Computed values

When SrCaHf3O8 (Cm, no. 8) is calculated with r²SCAN+D3(BJ)-ATM (remark: doubtful), the hole effective mass (harmonic mean over directions) is 2.523 m_0.
When Ga3In2As4Sb (Cm) is calculated with DFT-r2SCAN, the average electron effective mass is 0.02 m_0.
We ran DFT-HSE06 on Cr4Ru (I4/m, no. 87) (under biaxial strain of -2% in the (001) plane) (remark: without LO-TO splitting) and found that its top zone-centre optical mode is 358 cm^-1.
We ran DD-r²SCANH on CuAl2AsS2 (I-4m2) and found that its computed E_g is 2.34 eV.
When NaScAg2Cl6 (R3, no. 146) (under biaxial strain of +0.75% in the (0001) plane) is calculated with DFT (LDA), the strain energy E_s is 0.352 meV/atom and the mean in-plane stress (negative in compression) is 0.343 GPa.
When NaLi2VS2Se2 (Cmm2, no. 35) is calculated with DFT (LDA) (remark: doubtful: it includes the strain energy of another functional's geometry), the ΔE_f is -0.97 eV/atom.
We ran PET-OMAD-S (machine-learned potential) on PtAlSn (F-43m) and found that its ΔE_f is -0.67 eV/atom.
When Ca4ScGa5O13 (I-4, no. 82) is calculated with DFT-r2SCAN (remark: doubtful: the cell and its end members may not have kept one structure), the mixing energy relative to Ca4Sc6O13 and Ca4Ga6O13 in the I-43m structure is -7.976 meV/atom.
We ran DFT (LDA) on Ti5Ge (Cmmm, no. 65) and found that its density of states within about 0.2 eV of the Fermi energy is 1.170 states/eV per atom.
When Ga4Al3NSb6 (R3m) is calculated with optB88-vdW, the density of states within about 0.4 eV of the Fermi energy is 0.093 states/eV per atom.
When SnHgSe2 (P63mc, no. 186) is calculated with DFT (LDA), the min. optical phonon freq. at Γ (imag. as negative) is 14.67 cm^-1.
When Hf2SnSb3 (P-4m2, no. 115) is calculated with DFT-HSE06, the ΔE_f is -0.45 eV/atom.